Calculated properties

MoWSe6 in C2/m; HSE06; formation energy -0.2 eV/atom
Ru4FeMnHf2 in I4/mmm, #139; PBEsol; magnetic moment 0.9 μB/atom